First-principles data

An O atom (in C11H21O2; bonded to C, and to Si of the surface; accepting an H bond from O) of reacted 2,2,6,6-tetramethyl-3,5-heptanedione (enol) (turned into C11H21O2 (with H from the slab, on Si)) on Si(100)-(2×1) with the dangling bond of every dimer atom saturated by one H (surface coverage 0.42 nm⁻²) was studied in r2SCAN+rVV10 (remark: other products may be lower), where its bonded O–C distance equals 1.45 Å, its oxygen–silicon bond distance to the surface equals 1.66 Å, its H···A distance as acceptor A in O–H···A equals 1.82 Å and its z − z(top heavy atom of the adsorbate-free surface) equals 1.5 Å.

Within r2SCAN+rVV10, an O atom (in CO2; bonded to C) of reacted CO2 (turned into C2H3O2 (with CH3 from the slab, on Si)) on a-SiO2 with CH3 bonded to surface Si at 4.1 groups/nm² (surface coverage 0.69 nm⁻²) (remark: one small patch, and a learned potential made the glass; other products may be lower) is found to have a bonded O–C distance of 1.20 Å and a z − z(top heavy atom of the adsorbate-free surface) of 0.6 Å.

Within r2SCAN+rVV10, an O atom (bonded to C, and to 2 Mo of the surface) of intact adsorbed acetic acid on Mo(110)-(2×1) with 0.5 ML of O in threefold hollow sites (surface coverage 0.89 nm⁻²) is found to have a bonded O–C distance of 1.26 Å, a shortest O–Mo bond length to the surface of 2.18 Å, a distance from O to the farthest surface Mo atom bonded to it of 2.31 Å and a z − z(top heavy atom of the adsorbate-free surface) of 0.7 Å.